intermetallic ScNbPd₁₄ in P4/mmm, Pt dopant on a Pd site (site 2 of 5), 1-in-28 replacement | SCAN+rVV10 | density of states within about 0.4 eV of the Fermi level: 0.943 states/eV per atom
lanthanum palladium silicide (LaPd₆Si₄) in P6̄m2, Ge dopant on a Si site (9-fold site), 1-in-12 replacement | DFT (PBEsol) | density of states within about 0.4 eV of the Fermi level: 0.442 states/eV per atom